DFT results

## rubidium aluminum oxide (RbAlO2) [Fd-3m], using the CsAlO2 cell parameters
HSE06@PBE results
computed band gap E_g: 5.0 eV

## monoclinic O2Zr, (010) plane strained biaxially by -1.5%
WC results
hole effective mass (harmonic mean over directions): 1.391 m_0

## Lu-Y-In-Ga compound LuYIn4Ga2 [Pmm2], ε_biax = +3% in the (001) plane, all other strains zero
DFT (PBEsol) results
computed band gap E_g: 0.0 eV

## GeO3Zn [R3m], using the ZnSiO3 cell parameters
r2SCAN+D3(BJ) results
mean nearest-neighbor separation: 1.867 angstrom
average of the 6 shortest interatomic distances from the Ge site: 1.918 angstrom